Calculated properties

| Crystal | Space group | Method | Remark | Result |
|---|---|---|---|---|
| SnZrWSe6 | P3m1 | r²SCAN+rVV10 | - | near-Fermi-level density of states (DOS, window half-width ≈ 0.2 eV) 0.217 states/eV per atom |
| Sr2ScNbO6 | I4/m | PBE | doubtful | electron effective mass 0.78 m_e |